Computed values

crystal & space group & theory & volume per atom [Å^3/atom] \\
\hline
CIn₄N₃ & Pm-3m & GGA-PBE & 13.6 \\